Simulation summary

compound & space group & method & energy relative to the composition-weighted average of KTlCl$_{4}$ and NaTlCl$_{4}$ in their I41/a forms [meV/atom] \\
\hline
KNaTl$_{2}$Cl$_{8}$ & I$\bar{4}$ & TM & 6.081 \\